Calculated properties

We ran harmonic transition-state theory on RPBE//rev-vdW-DF2 on HCOOH* → HCOO* + H* on Mo(110) precovered with 1.7 C$_{6}$H$_{6}$/nm² (1.75 nm² of surface per periodic cell) and found that its lg(k$_{fwd}$/s⁻¹) at 200 °C is 9.0, its lg(k$_{fwd}$/s⁻¹) at 300 °C is 9.7, its lg(k$_{fwd}$/s⁻¹) at 400 °C is 10.2 and its log10 of the reverse rate constant in s⁻¹ at 300 °C, per site at unit coverages is 0.5.